First-principles data

1. melt-quenched amorphous InGaZnO4 (quench rate 270 K/ps), Ga atom (bonded to 5 O at 1.83 to 2.03 Å), sample 1, generated by quenching, no defect introduced: r2SCAN (remark: such values missed their lab check; a learned potential made the glass) quadrupole interaction constant C_Q of the ⁷¹Ga nucleus -9.6 MHz, quadrupolar asymmetry parameter η_Q 0.16